Computed values

1. Sm₂MoMn₃Ge₄ (Pm, no. 6): r2SCAN shear modulus μ 39 GPa, Young's modulus (Y) 102 GPa